Computed values

2D heterostructure MoO3/Bi2Se3 / r²SCAN+rVV10 with HSE06 band edges (remark: unreliable, as it has next to no gap; this method failed a lab check: barrier for holes) / hole barrier from the lower sheet into the upper: 2.65 eV
2D heterostructure PtS2/HfS2 / r²SCAN+rVV10 with HSE06 band edges (remark: this method failed a lab check: barrier for holes) / hole barrier from the lower sheet into the upper: 0.0331 eV
HfNCl on GeSe / r²SCAN+rVV10 with HSE06 band edges (remark: this method failed a lab check: barrier for holes) / hole barrier from the lower sheet into the upper: 2.48 eV
2D heterostructure MoxW1−xTe2 (x = 0.5)/MoTe2 / r²SCAN+rVV10 with HSE06 band edges (remark: this method failed a lab check: barrier for holes) / hole barrier from the lower sheet into the upper: -0.186 eV
2D heterostructure GaSe/MoTeS / r²SCAN+rVV10 with HSE06 band edges (remark: this method failed a lab check: barrier for holes) / hole barrier from the lower sheet into the upper: 0.136 eV
WTe2 on MoTeS / r²SCAN+rVV10 with HSE06 band edges (remark: unreliable, as it has next to no gap; this method failed a lab check: barrier for holes) / hole barrier from the lower sheet into the upper: -1.36 eV
2D heterostructure Ca(OH)2/PdSe2 / r²SCAN+rVV10 with HSE06 band edges (remark: this method failed a lab check: barrier for holes) / hole barrier from the lower sheet into the upper: 0.235 eV
2D heterostructure MoSeS/MoTeS / r²SCAN+rVV10 with HSE06 band edges (remark: this method failed a lab check: barrier for holes) / hole barrier from the lower sheet into the upper: 0.0770 eV